DFT results

Calculations on a substitutional nitrogen impurity (N_O) in amorphous In-Ga-Zn-O of composition In:Ga:Zn = 2:1:2 (O site, original bond lengths 1.98 Å (Zn), 2.08 Å (In), 2.09 Å (In)) with HISS (remark: a learned potential made the glass; not checked against measurements, and a related check on crystals missed; a single hole may be bound too weakly; one site in one model) yield an effective U parameter (correlation energy) of 0.63 eV.